DFT results

| compound | symmetry | experiment | method | result |
|---|---|---|---|---|
| hcp Tl(10-11) | - | Tl (P63/mmc): work function = 3.7 eV (average over several experimental determinations) | r²SCAN+rVV10 | workfunction 3.76 eV |
| GaTi3N2 | P6_3/mmc, #194 | - | r2SCAN meta-GGA | atomic volume 11.8 A^3/atom |